crystal; system; functional; remark; result
a-SiO2 with a surface OH coverage of 4.1 per nm²; "reaction O-[C10H23Si]* + MoCl5 → O-MoCl4* + [C10H23Si]Cl at a full inhibitor layer of (dimethylamino)dimethyl(octyl)silane (bound by SiMe2(nOct)(NMe2) + H* → SiC10H23* + C2H7N; 2.8 per nm²), cell footprint 1.45 nm², gas pressure set to 10 Pa"; transition-state theory on optB88-vdW//r²SCAN+rVV10; "not checked against measurements; one patch of a glass that a learned potential made; the slab has a lower form; with estimated vibrations"; "Arrhenius activation energy of the reaction from the adsorbed state (400 °C) 2.71 eV; log10 of the rate constant of the reaction from the adsorbed state in s⁻¹ (400 °C) -8.1; log10 of the reverse rate constant in s⁻¹ (400 °C) 5.7; log10 of the reaction probability per collision (400 °C) -17.2"
pristine TiN(100); "reaction Ru(tmm)(CO)3 → Ru(tmm)(CO)2* + CO* (Ru(tmm)(CO)3 = tricarbonyl(trimethylenemethane)ruthenium) at a full inhibitor layer of 1,3-diisopropylimidazol-2-ylidene (bound by IiPr → C9H15N2* + ½ H2; 1.7 per nm²), cell footprint 1.78 nm², gas pressure set to 10 Pa"; transition-state theory on optB88-vdW//r²SCAN+rVV10; "not checked against measurements; from a constrained structure, not a true saddle; its electronic state is in doubt; with estimated vibrations"; "Arrhenius activation energy of the reaction from the adsorbed state (250 °C) 1.08 eV; log10 of the rate constant of the reaction from the adsorbed state in s⁻¹ (250 °C) 2.7; log10 of the reverse rate constant in s⁻¹ (250 °C) 8.5; log10 of the forward rate per site in s⁻¹, ignoring the reverse reaction (250 °C) -3.0"
pristine amorphous HfO2; reaction Mo(CO)6 → Mo(CO)5* + CO, cell footprint 1.19 nm², gas pressure set to 10 Pa; transition-state theory on rev-vdW-DF2//r²SCAN+rVV10; "this method missed its lab check on sticking probabilities; one patch of a glass that a learned potential made"; "Arrhenius activation energy of the reaction from the adsorbed state (250 °C) 0.92 eV; log10 of the rate constant of the reaction from the adsorbed state in s⁻¹ (250 °C) 3.8; log10 of the reverse rate constant in s⁻¹ (250 °C) 6.8; log10 of the reaction probability per collision (250 °C) -6.7"